DFT results

With DD-PBE0 on HSE06 geometries, we obtain for K replacing Zn in wurtzite ZnO (P63mc, No. 186) (charge 0, spin 1/2, about Cs symmetry, nucleus: K with 5 O at 2.39 to 3.16 Å, part of the defect, 2.39 Å from the atom with the most spin) (remark: the isotropic part lacks core polarization) an A_iso(³⁹K) of 4.76 MHz and an anisotropic ³⁹K hyperfine constant b (A∥ = a + 2b) of 4.36 MHz.